Computed values

compound & symmetry & system & method & remark & result \\
\hline
Ti4Nb3 & P21/m & neutral Ti vacancy (site 2 of 4), 28-atom cell, Nb-rich & vdW-DF3-opt1 & doubtful: it includes the strain energy of another functional's geometry & formation energy 1.96 eV \\
Sn5HgSe6 & C2/m & - & hybrid DFT (HSE06) & - & D(E) averaged from about 0.4 eV below to about 0.4 eV above E_F 0.175 states/eV per atom \\
4Hb-TaS2 & - & substitutional Sb impurity at the Ta site (Sb_Ta) (site 1 of 2), 1 of 12 replaced & MS-PBEl & - & D(E) averaged from about 0.4 eV below to about 0.4 eV above E_F 0.504 states/eV per atom \\
Sr2ZnTe2F2 & P-4m2, No. 115 & substitutional Br impurity at the F site (Br_F) (site 2 of 2), 1 of 8 replaced & r2SCAN0 & - & theoretical largest eigenvalue gap in the neighborhood of the Fermi level 3.522 eV; theoretical energy of the lowest unoccupied state relative to the highest occupied state 3.522 eV \\